{"compound": "bare W(110)", "system": "reaction HfCp(NMe2)3 → Hf(C5H5)(NMe2)2* + NMe2* (HfCp(NMe2)3 = (cyclopentadienyl)tris(dimethylamido)hafnium) at a full inhibitor layer of pyrrole (bound by pyrrole → C4H4N* + ½ H2; 4.7 per nm²), less one molecule per cell,, 1.48 nm² cell", "method": "optB88-vdW//r2SCAN+rVV10", "remark": "not checked against measurements; from a constrained structure, not a true saddle; the inhibitors move aside, over an unknown barrier", "transition-state energy (relative to the separated reactants) [eV]": 1.29, "activation barrier (from the adsorbed state) [eV]": 2.61, "shift of the transition-state energy by the inhibitor (inhibited less uninhibited surface, each at its best site) [eV]": 3.52}
{"compound": "clean InP(110)", "system": "reaction Si (adatom) + In (top layer) → Si (top layer) + In (adatom) (an adatom's exchange into the top layer), 1.47 nm² cell", "method": "HSE06-D3(BJ)//r2SCAN+rVV10", "remark": "not checked against measurements", "activation barrier [eV]": 0.52, "reverse barrier [eV]": 1.75}
{"compound": "reaction Ru(dmbd)(CO)3* + O* → Ru(CO)3* + CH3C(CH2)C(CH2)(CH3)O* on Ru(0001) precovered with 5.0 O per nm²", "system": "1.59 nm² cell, dmbd: 2,3-dimethylbutadiene", "method": "harmonic transition-state theory on optB88-vdW//rev-vdW-DF2", "remark": "the same calculation in rev-vdW-DF2 missed its lab check on clean surfaces' barriers; only an estimate, as no saddle converged; may be too fast, as any rise to the separated fragments isn't counted", "log10 of the forward rate constant in s⁻¹ (200 °C, per site at unit coverages)": -17.9, "log10 of the forward rate constant in s⁻¹ (300 °C, per site at unit coverages)": -12.0, "log10 of the forward rate constant in s⁻¹ (400 °C, per site at unit coverages)": -7.8}
{"compound": "bond scission of adsorbed SiF2(CH3)2 that gives SiF(CH3)2* and F* on molybdenum (110)", "method": "optB88-vdW//rev-vdW-DF2", "remark": "the same calculation in rev-vdW-DF2 missed its lab check", "activation barrier from the adsorbed reactant [eV]": 0.66, "energy of the transition state relative to the gas-phase reactant [eV]": 0.11}
{"compound": "HfO2 on InAs(001) with In termination", "system": "Hf atom (bonded to 5 O at 1.94 to 2.11 Å; 2.0 Å into the amorphous HfO2 from the interface) in a stack", "method": "PBEsol ΔSCF on HSE06 geometries", "remark": "atoms' shifts narrowly missed their lab check; one small model of the interface; the frozen core made Hf's shifts 21% too large in test molecules", "core-level Hf 4f binding-energy shift (relative to the mean line inside the amorphous HfO2) [eV]": -0.43, "initial-state part of the Hf 4f shift (relative to the mean line inside the amorphous HfO2) [eV]": -0.43, "final-state (screening) part of the Hf 4f shift (relative to the mean line inside the amorphous HfO2) [eV]": 0.00}
{"compound": "methyl-terminated amorphous SiO2 with residual OH (2.8 Si-CH3 and 1.4 OH per nm²), a model of SiOCH", "system": "reaction O-H* + Ru(dmpd)2 → O-Ru(dmpd)* + Hdmpd (Ru(dmpd)2 = bis(2,4-dimethylpentadienyl)ruthenium) at a full inhibitor layer of bis(dimethylamino)dimethylsilane (bound by SiMe2(NMe2)2 + H* → SiC4H12N* + C2H7N; 0.7 per nm²), lateral cell area: 1.45 nm²", "method": "optB88-vdW//r2SCAN+rVV10", "remark": "not checked against measurements; a higher saddle may lie on the way; from a constrained structure, not a true saddle; one patch of a glass that a learned potential made; the slab may have a lower form; the true top may be higher", "transition-state energy (relative to the separated reactants) [eV]": 1.90, "activation barrier (from the adsorbed state) [eV]": 2.88, "shift of the transition-state energy by the inhibitor (inhibited less uninhibited surface, each at its best site) [eV]": 1.73}
{"compound": "a-Al2O3 with an OH site density of 7.2 sites/nm²", "system": "reaction Mo(CO)6 → Mo(CO)5* + CO at a full inhibitor layer of butylphosphonic acid (bound by BuPO3H2 + OH* → PC4H10O3* + H2O; 5.4 per nm²), lateral cell area: 1.11 nm²", "method": "rev-vdW-DF2//r2SCAN+rVV10", "remark": "not checked against measurements; a structure isn't fully relaxed; from a constrained structure, not a true saddle; one patch of a glass that a learned potential made; the reference layer relaxed to a lower form; the slab has a lower form", "transition-state energy (relative to the separated reactants) [eV]": 11.99, "activation barrier (from the adsorbed state) [eV]": 12.39}
{"compound": "free-standing phosphorene monolayer with H at one P site", "method": "HSE06", "remark": "not checked against measurements", "formation energy when neutral (from H2 gas and black P) [eV]": 0.97, "formation energy when neutral (with P from the monolayer itself and the rest from the elements) [eV]": 0.98}